Simulation summary

FeNi5 in P-62m, No. 189 / DFT-PBEsol / magnetization M: 0.95 μB/atom
MnAu8Cu2 in C2/m, No. 12, +1.5% isotropic strain within the (100) plane / HSEsol / magnetization M: 0.40 μB/atom
RhFe7 in Fm-3m, No. 225, using the RhNi7 cell parameters / WC / magnetization M: 1.08 μB/atom
Hf5Mn4Co in P4/mmm, No. 123 / BLYP / magnetization M: 0.14 μB/atom
CaLa2CoO6 in R-3, No. 148 / DFT (LDA) / magnetization M: 0.10 μB/atom
MnFePd2 in I4/mmm, No. 139, using the TiFePd2 cell parameters / DFT (r2SCAN) / magnetization M: 1.96 μB/atom
TlVS2O8 in C2/m / mBEEF / magnetization M: 0.17 μB/atom
CrPTe3 in C2/m, No. 12 / DFT (LDA) / magnetization M: 0.54 μB/atom
CrRhPtPd in P4mm, No. 99, -1.5% isotropic strain within the (100) plane / hybrid DFT (HSE06) / magnetization M: 0.00 μB/atom
Ta3VCrN5 in R3m, No. 160 / DFT (r2SCAN) / magnetization M: 0.43 μB/atom
GdS2 in P2_1/c, No. 14 / DFT-PBEsol / magnetization M: 2.33 μB/atom
infinite-layer LaNiO2, at 5 gigapascals / DFT-PBEsol / magnetization M: 0.03 μB/atom
Na2NiCl5 in I4mm / DFT (r2SCAN) / magnetization M: 0.12 μB/atom
MnNi6Mg in P-6m2, No. 187 / DFT-PBEsol / magnetization M: 0.70 μB/atom
Rb2CuNiCl6 in P-3m1, No. 164 / MGGAC / magnetization M: 0.30 μB/atom
Fe2Pt7 in P-31m, No. 162, under uniaxial strain of +1.5% in the [0001] direction, other dimensions fixed / WC / magnetization M: 0.95 μB/atom
Co6BSn2 in P-62m / DFT-PBEsol / magnetization M: 0.65 μB/atom
BaLaFeTaO6 in I-4, No. 82 / WC / magnetization M: 0.40 μB/atom
Sc5CoGa4 in P4/mmm, -2% biaxial strain in the (001) plane / LDA (VWN) / magnetization M: 0.05 μB/atom
Co2PtNi in Amm2, -3% biaxial strain in the (100) plane / SOGGA / magnetization M: 1.13 μB/atom
CoNi7B4 in Amm2, +1% uniaxial strain along [001] / DFT (r2SCAN) / magnetization M: 0.12 μB/atom
SrMgZrVO6 in F-43m / DFT-PBEsol / magnetization M: 0.10 μB/atom
CrHgO2 in R-3m, No. 166, 90° spin-spiral state / DFT-PBEsol / magnetization M: 0.00 μB/atom
Mn3FeAl4 in P4/mmm, No. 123 / DFT-PBEsol / magnetization M: 0.75 μB/atom